a collision-limit estimate on r²SCAN-D4//PBE0-D3(BJ) run on gas-phase reaction AlCl2Br → AlClBr + Cl (remark: not checked against measurements) finished: maximum possible log10 k∞ at 200 °C, k∞ in s⁻¹ = -34.7, maximum possible log10 k∞ at 300 °C, k∞ in s⁻¹ = -25.7, maximum possible log10 k∞ at 400 °C, k∞ in s⁻¹ = -19.4
r²SCAN-D4//ωB97X-D3(BJ) run on gas-phase dissociative electron attachment e⁻ + TiCp(OMe)3 → TiCp(OMe)2 + OCH3⁻ (remark: not checked against measurements) finished: thermodynamic threshold energy at 0 K = 2.25 eV
r²SCAN + a Boltzmann size-effect model run on SrAg2Ge2 in I4/mmm, (110) top surface, current in that plane and perpendicular to [1-11], single crystal with fully diffuse surfaces (remark: not checked against measurements; its bulk resistivity comes from a calculation that missed its lab check) finished: resistivity at 295 K for a film thickness of 5 nm = 30.0 μΩ cm, resistivity at 295 K for a film thickness of 10 nm = 22.1 μΩ cm, resistivity at 295 K for a film thickness of 20 nm = 17.8 μΩ cm
LAK on r²SCAN geometries run on amorphous Ga2O3, Ga atom (bonded to 4 O; 2.86 Å from the defect) at an O vacancy holding two H (charge 0; as two H on metals; the missing O was bonded to 3 Ga; nearest metals Ga at 1.7 Å, Ga at 1.9 Å, Ga at 2.1 Å, Ga at 2.9 Å and Ga at 3.2 Å) (remark: such values missed their lab check; a learned potential made the glass) finished: ⁷¹Ga NMR quadrupolar coupling parameter C_Q = 25.6 MHz
HSE06 ΔSCF on r²SCAN geometries run on amorphous In-Zn mixed oxide with a molar In-to-Zn ratio of 1:5, O atom (neighbours Zn at 1.93 Å (which has 4 O), Zn at 2.00 Å (4 O), In at 2.10 Å (5 O), Zn at 2.16 Å (5 O); 2.53 Å from the defect) at an O vacancy (charge +2; the missing O was bonded to 3 In and 2 Zn; nearest metals In at 2.5 Å, In at 2.5 Å, Zn at 2.5 Å, In at 2.6 Å and Zn at 2.7 Å) (remark: not checked against measurements; a learned potential made the glass; without the cell's charged background, about 0.2 eV higher per unit of positive charge) finished: O 1s BE shift vs. mean O BE of the defect-free film = 0.26 eV
optB86b-vdW on r²SCAN geometries run on tetragonal Nb4N3 in I4/mmm, no. 139, Ru impurity, rich limits set by the pure elements or spontaneous vacancies, ignoring other compounds (remark: the same calculation in r2SCAN missed its lab check) finished: equilibrium activation energy for diffusion by the Nb vacancy mechanism, relative to its most stable site (Nb-rich limit) = 5.06 eV, equilibrium activation energy for diffusion by the Nb vacancy mechanism, relative to its most stable site (N-rich limit) = 3.05 eV
harmonic transition-state theory on rev-vdW-DF2 run on reaction Ru(C2H5)Cp(CO)* → Ru(C2H5)(CO)* + (Cp)* on Ru(0001) (remark: this method missed its lab check on barriers; DFT didn't follow the whole path) finished: log10 of the rate constant of the forward reaction in s⁻¹ at 200 °C = 8.0, log10 of the rate constant of the forward reaction in s⁻¹ at 300 °C = 9.0, log10 of the rate constant of the forward reaction in s⁻¹ at 400 °C = 9.7, log10 of the reverse rate constant in s⁻¹ at 300 °C, per site at unit coverages = 1.1
r²SCAN+rVV10 run on antipolar Pbca Hf0.5Zr0.5O2 (201) slab in vacuum (5 cation layers), indexed on a 10.0 × 5.2 × 5.1 Å cell, Hf and Zr in alternate planes, bare (remark: the same calculation in HSE06 missed its lab check; it may have no barrier to the lower form; only metastable; the k-mesh can miss a band edge) finished: IE from the bulk valence band edge (higher-E_vac face) = 7.07 eV, depth of the bulk valence band maximum below the lower of the two surface vacuum levels = 6.74 eV
transition-state theory on r²SCAN+rVV10 run on amorphous Al2O3 surface bearing 7.2 OH groups per nm², reaction O-H* + WF6 → O-WF5* + HF at a full inhibitor layer of aniline (bound by aniline + OH* → C6H6N* + H2O; 4.5 per nm²), 1.11 nm² cell, gas at 10 Pa (remark: not checked against measurements; a higher saddle may lie on the way; an unconfirmed saddle; one patch of a glass that a learned potential made; the slab has a lower form; with estimated vibrations) finished: log10 of the prefactor of the reaction from the adsorbed state in s⁻¹ at 400 °C = 11.0, decadic logarithm of the rate coefficient in s⁻¹ for reaction out of the adsorbed state at 400 °C = -6.1
DFT-r2SCAN run on low-density amorphous InGaZnO4 (5.24 g/cm³), O atom (bonded to 2 In and 2 Zn; 3.08 Å from the defect) at an O vacancy (charge 0; the missing O was bonded to 2 In and 1 Ga; nearest metals In at 1.7 Å, In at 1.8 Å, Ga at 2.2 Å, Ga at 2.9 Å and In at 3.4 Å) (remark: such values missed their lab check; a learned potential made the glass) finished: ¹⁷O quadrupolar coupling constant C_Q = 2.92 MHz, asymmetry η_Q of the quadrupole coupling tensor = 0.47
HSE06 (partly with r²SCAN force constants) + T-matrix and Boltzmann transport run on monoclinic HfO2, Li atom occupying a Hf lattice site, charge -3, no free-carrier scattering, averaged over directions (remark: the same calculation in r2SCAN missed its lab check on dopants that give free carriers; the defect's scattering is probably a little low; the host's anharmonic force constants fit less well than usual; rough, as an atom is too loosely held to be harmonic) finished: critical defect concentration for a 10% drop in κ_L at room temperature = 2.3e+19 cm^-3, critical defect concentration for a 50% drop in κ_L at room temperature = 3.2e+20 cm^-3
harmonic transition-state theory on rev-vdW-DF2 run on surface dissociation step HfHNCl* + * → HfNCl* + H* on Hf/N-terminated HfN(100) (remark: this method missed its lab check on barriers; the program warned about an electronic state) finished: log10 of the rate constant of the forward reaction in s⁻¹ at 200 °C = 1.6, log10 of the rate constant of the forward reaction in s⁻¹ at 300 °C = 3.7, log10 of the rate constant of the forward reaction in s⁻¹ at 400 °C = 5.2, log10 of the reverse rate constant in s⁻¹ at 300 °C, per site at unit coverages = 9.2
transition-state theory on rev-vdW-DF2//r²SCAN+rVV10 run on SiO2(101) surface (α-cristobalite) bearing 4.9 OH/nm² as single silanols, reaction O-WCl4* + H2O → O-WCl3(OH)* + HCl (co-reactant's ligand exchange; following O-H* + WCl5 → O-WCl4* + HCl; the grafted W is bonded to one O and one OH of the surface), 1.63 nm² cell (remark: r2SCAN+rVV10 missed its lab check on barriers; the products lie above the transition state; the saddle may be that of another motion) finished: common logarithm of the barrier-crossing frequency per free site, in s⁻¹, from the gas at 1 Torr and 300 °C = 4.4, common logarithm of the barrier-crossing frequency per free site, in s⁻¹, from the gas at 1 Torr and 400 °C = 4.1, log10[k(100 °C)/s⁻¹], starting from the adsorbed state = 0.5, log10[k(200 °C)/s⁻¹], starting from the adsorbed state = 3.2, log10[k(300 °C)/s⁻¹], starting from the adsorbed state = 5.0, log10[k(400 °C)/s⁻¹], starting from the adsorbed state = 6.2
DFT-PBEsol run on lone Ru adatom on stepped Pt(111) at the B step (triangular microfacet) finished: adatom energy at the step bottom relative to the terrace = -1.071 eV
RPBE//rev-vdW-DF2 run on the reaction cyclo[C(CH2CH3)(SiH2)CHCHCHCH]* → (EtCp)* + SiH2* on Si-terminated NiSi2(111) finished: barrier height from the adsorbed reactant to the transition state = 0.95 eV
DFT-r2SCAN run on substitutional fluorine impurity (F_O) in amorphous In-Ga-Zn-O of composition In:Ga:Zn = 2:1:3, charge -1, as a fluoride ion, with two electrons trapped near it, with F bonded to Ga at 1.90 Å, Zn at 2.05 Å, Zn at 2.25 Å (remark: a learned potential made the glass; in a larger cell the conduction band may take its electrons) finished: highest local vibrational mode frequency of the defect (harmonic, frozen host) = 430 cm^-1, Bader charge on that F atom = -0.79 e